First-principles data

Al3Cr2 [No. 213] | r2SCAN | largest spin moment within a sphere: 2.45 μB | mean spin splitting in the top 1 eV of filled states: 0.027 eV | mean spin splitting in the bottom 1 eV of empty states: 0.033 eV | largest spin polarisation of a current: 0.0 % | best other order less best altermagnet: 106 meV per magnetic atom
Fe7Zr2 [No. 12] | r2SCAN | nearest neighbours (Fe–Fe): 2.43 Å | nearest neighbours (Zr–Fe): 2.85 Å
V2Ta4C3As3 [No. 15] | r2SCAN | resistivity times mean free path along worst axis: 27.0 ×10⁻¹⁶ Ω m²
K4P4O12·2H2O [No. 2] | r2SCAN | elastic constant (C44): 13.7 GPa | elastic constant (C55): 13.3 GPa | elastic constant (C66): 9.2 GPa | elastic constant (C14): 1.6 GPa | elastic constant (C15): 1.1 GPa | elastic constant (C16): 0.4 GPa
Al7Ni5Ca [No. 44] | r2SCAN | mean Bader charge (Ca): 1.28 e | mean Bader charge (Ni): -1.85 e | mean Bader charge (Al): 1.14 e
neptunium trioxide [No. 140] | r2SCAN | theoretical band gap: 1.5 eV
CuLaBaSe3 [No. 62] | HSE06 | theoretical least direct gap: 1.66 eV | theoretical band gap with spin-orbit coupling: 1.63 eV
Al4Au3PdBa2 [No. 115] | r2SCAN | electrons per atom (filled shells, Ba 5p): 5.9 | band centre from the Fermi level (filled shells, Ba 5p): -13.37 eV | electrons per atom (filled shells, Pd 4d): 9.4 | band centre from the Fermi level (filled shells, Pd 4d): -3.29 eV | electrons per atom (filled shells, Au 5d): 9.6 | band centre from the Fermi level (filled shells, Au 5d): -5.20 eV